Compound  Space group  Functional  Remark  ΔE vs. P21/m order [meV atom⁻¹]
TeAsI  C2  DFT (LDA)  doubtful: it includes the strain energy of another functional's geometry  83.08
BiSbSe<sub>3</sub>  Pm  MACE-MPA-0 (machine-learned potential)  -  -2.869
SbSeCl  Pm  HISS+SOC  doubtful: it includes the strain energy of another functional's geometry  130.1